Q: What does a learned potential, on a structure that the potential relaxed and DFT didn't give for TlSeIO7 [P-1, #2]?
A: The volume by a learned potential, on a structure that it relaxed and DFT didn't is 15.77 Å³ per atom, the formation energy by a learned potential, on a structure that it relaxed and DFT didn't is -0.595 eV per atom and the energy above rivals by a learned potential, on a structure that it relaxed and DFT didn't is 17 meV per atom.

Q: What does a learned potential, on a structure that the potential relaxed and DFT didn't give for MgZr3CuP4 (magnesium zirconium copper phosphide) [R3m, #160]?
A: The volume by a learned potential, on a structure that it relaxed and DFT didn't is 17.70 Å³ per atom, the formation energy by a learned potential, on a structure that it relaxed and DFT didn't is -1.108 eV per atom and the energy above rivals by a learned potential, on a structure that it relaxed and DFT didn't is 84 meV per atom.

Task: estimate the a learned potential, on a structure that the potential relaxed and DFT didn't result for Ni31B30 (nickel boride) [P1, #1].
Answer: volume by a learned potential, on a structure that it relaxed and DFT didn't 8.09 Å³ per atom, formation energy by a learned potential, on a structure that it relaxed and DFT didn't -0.159 eV per atom and energy above rivals by a learned potential, on a structure that it relaxed and DFT didn't 85 meV per atom

Task: estimate the a learned potential, on a structure that the potential relaxed and DFT didn't result for Hf10Ga6Ge (hafnium gallium germanide) [P-31m, #162].
Answer: volume by a learned potential, on a structure that it relaxed and DFT didn't 19.35 Å³ per atom, formation energy by a learned potential, on a structure that it relaxed and DFT didn't -0.523 eV per atom and energy above rivals by a learned potential, on a structure that it relaxed and DFT didn't 47 meV per atom

Q: What does a learned potential, on a structure that the potential relaxed and DFT didn't give for LuGaO3 (lutetium gallium oxide) [R-3, #148]?
A: The volume by a learned potential, on a structure that it relaxed and DFT didn't is 11.42 Å³ per atom, the formation energy by a learned potential, on a structure that it relaxed and DFT didn't is -3.049 eV per atom and the energy above rivals by a learned potential, on a structure that it relaxed and DFT didn't is 130 meV per atom.

Q: What does a learned potential, on a structure that the potential relaxed and DFT didn't give for BaPtTe2 (barium platinum telluride) [P4/nmm, #129]?
A: The volume by a learned potential, on a structure that it relaxed and DFT didn't is 30.33 Å³ per atom, the formation energy by a learned potential, on a structure that it relaxed and DFT didn't is -1.074 eV per atom and the energy above rivals by a learned potential, on a structure that it relaxed and DFT didn't is 136 meV per atom.

Task: estimate the a learned potential, on a structure that the potential relaxed and DFT didn't result for TiTa2V2C3 (titanium tantalum vanadium carbide) [R-3m, #166].
Answer: volume by a learned potential, on a structure that it relaxed and DFT didn't 11.78 Å³ per atom, formation energy by a learned potential, on a structure that it relaxed and DFT didn't -0.646 eV per atom and energy above rivals by a learned potential, on a structure that it relaxed and DFT didn't 51 meV per atom

Task: estimate the a learned potential, on a structure that the potential relaxed and DFT didn't result for Ba4Ti2Nb4O13 (barium titanium niobium oxide) [I4/mmm, #139].
Answer: volume by a learned potential, on a structure that it relaxed and DFT didn't 13.62 Å³ per atom, formation energy by a learned potential, on a structure that it relaxed and DFT didn't -3.037 eV per atom and energy above rivals by a learned potential, on a structure that it relaxed and DFT didn't 45 meV per atom

Q: What does a learned potential, on a structure that the potential relaxed and DFT didn't give for SrV2F12 (strontium vanadium fluoride) [C2/c, #15]?
A: The volume by a learned potential, on a structure that it relaxed and DFT didn't is 13.21 Å³ per atom, the formation energy by a learned potential, on a structure that it relaxed and DFT didn't is -2.963 eV per atom and the energy above rivals by a learned potential, on a structure that it relaxed and DFT didn't is 11 meV per atom.

Q: What does a learned potential, on a structure that the potential relaxed and DFT didn't give for Ba4Nb6O13 (barium niobium oxide) [I4/mmm, #139]?
A: The volume by a learned potential, on a structure that it relaxed and DFT didn't is 14.02 Å³ per atom, the formation energy by a learned potential, on a structure that it relaxed and DFT didn't is -2.920 eV per atom and the energy above rivals by a learned potential, on a structure that it relaxed and DFT didn't is 28 meV per atom.

Task: estimate the a learned potential, on a structure that the potential relaxed and DFT didn't result for Sc3Ta2N3 [I4/mmm].
Answer: volume by a learned potential, on a structure that it relaxed and DFT didn't 13.34 Å³ per atom, formation energy by a learned potential, on a structure that it relaxed and DFT didn't -1.443 eV per atom and energy above rivals by a learned potential, on a structure that it relaxed and DFT didn't 152 meV per atom

Q: What does a learned potential, on a structure that the potential relaxed and DFT didn't give for BaZn4Se5 (barium zinc selenide) [P2_13, #198]?
A: The volume by a learned potential, on a structure that it relaxed and DFT didn't is 25.43 Å³ per atom, the formation energy by a learned potential, on a structure that it relaxed and DFT didn't is -1.067 eV per atom and the energy above rivals by a learned potential, on a structure that it relaxed and DFT didn't is 140 meV per atom.

Task: estimate the a learned potential, on a structure that the potential relaxed and DFT didn't result for SnZn16Cd15OTe31 [Cm, #8].
Answer: volume by a learned potential, on a structure that it relaxed and DFT didn't 30.35 Å³ per atom, formation energy by a learned potential, on a structure that it relaxed and DFT didn't -0.550 eV per atom and energy above rivals by a learned potential, on a structure that it relaxed and DFT didn't 38 meV per atom

Q: What does a learned potential, on a structure that the potential relaxed and DFT didn't give for VGaI2Cl [Cmcm, #63]?
A: The volume by a learned potential, on a structure that it relaxed and DFT didn't is 28.45 Å³ per atom, the formation energy by a learned potential, on a structure that it relaxed and DFT didn't is -0.788 eV per atom and the energy above rivals by a learned potential, on a structure that it relaxed and DFT didn't is 93 meV per atom.

Q: What does a learned potential, on a structure that the potential relaxed and DFT didn't give for Ti3V2PtB8 [Pmmm]?
A: The volume by a learned potential, on a structure that it relaxed and DFT didn't is 9.15 Å³ per atom, the formation energy by a learned potential, on a structure that it relaxed and DFT didn't is -0.894 eV per atom and the energy above rivals by a learned potential, on a structure that it relaxed and DFT didn't is 56 meV per atom.

Q: What does a learned potential, on a structure that the potential relaxed and DFT didn't give for ordered PdIn0.5Al0.5 [P4/mmm, #123]?
A: The volume by a learned potential, on a structure that it relaxed and DFT didn't is 15.46 Å³ per atom, the formation energy by a learned potential, on a structure that it relaxed and DFT didn't is -0.786 eV per atom and the energy above rivals by a learned potential, on a structure that it relaxed and DFT didn't is 13 meV per atom.